Calculated properties

compound & system & theory & remark & S 2p core-level shift (CLS) referenced to the ideal bulk crystal [eV] \\
\hline
zinc-blende ZnS & Na–vacancy defect pair (Na_Zn–Va_S), charge +1, atom: S with 3 Zn at 2.28 to 2.30 Å and 1 Na at 2.63 Å, 2.6 Å from the defect & HSE06 ΔSCF on r2SCAN geometries & such values missed their lab check, which had only other elements & -0.30 \\